- amorphous InGaZnO₄ with a low mass density of 5.24 g cm⁻³, O atom (bonded to 1 In, 1 Ga and 1 Zn; 3.97 Å from the defect) at an O vacancy (charge +2; the missing O was bonded to 1 In, 1 Ga and 1 Zn; nearest metals In at 2.2 Å, Zn at 2.7 Å, Ga at 2.8 Å, Zn at 3.0 Å and Zn at 3.2 Å): r²SCAN (remark: such values missed their lab check; a learned potential made the glass) ¹⁷O quadrupolar coupling constant C_Q 3.87 MHz, η_Q 0.70